First-principles data

Sn2Ge3Si3 (Cm, no. 8) was studied in PBEsol, where its cell length a equals 26.83 angstrom, its lattice constant b equals 4.103 angstrom, its lattice parameter c equals 7.108 angstrom, its crystallographic density D_x equals 4.600 g/cc, its average nearest-neighbor distance equals 2.440 angstrom and its conventional unit-cell parameter β equals 95.49 °.
Nb2S5 (Pbam) (at 7.5 GPa) was studied in PBEsol, where its mean density of states in a window of roughly ±0.4 eV centred on E_F equals 0.457 states/eV per atom and its enthalpy difference with respect to the I4/mmm structure equals -572.2 meV per atom.